DFT results

compound & space group & theory & result \\
\hline
TiAlMo$_{12}$ & P2/m & EAM (force field) & G$_{Hill}$ 101.6 GPa; VRH-averaged elastic modulus E 262.6 GPa; highest phonon frequency at q = 0 for the cell used in the calculation 300.6 1/cm; mixing energy relative to TiMo$_{6}$ and AlMo$_{6}$ in the R$\bar{3}$m structure -0.783 meV/atom; Poisson's ratio ν$_{H}$ in the Hill approximation 0.293; isotropic aggregate V$_{P}$ 6.157 km/s \\
CsZnAs & P$\bar{6}$m2 & PET-OMat-S (machine-learned potential) & G$_{Hill}$ 16.01 GPa; VRH-averaged elastic modulus E 39.89 GPa; elastic stiffness c11 66.58 GPa; elastic stiffness c12 19.63 GPa; elastic stiffness c13 7.45 GPa; elastic stiffness c33 42.37 GPa \\